Simulation summary

Compound; Space group; System; Theory; Remark; Resistivity of a 5 nm wide square wire at 295 K [micro-ohm cm]; Resistivity of a 10 nm wide square wire at 295 K [micro-ohm cm]; Resistivity of a 20 nm wide square wire at 295 K [micro-ohm cm]
CaNiIn4; Cmcm; (001) top surface, current in that plane and perpendicular to [100], single crystal with fully diffuse surfaces; r²SCAN + a Boltzmann size-effect model; "not checked against measurements; its bulk resistivity comes from a calculation that missed its lab check"; 55.9; 39.3; 30.4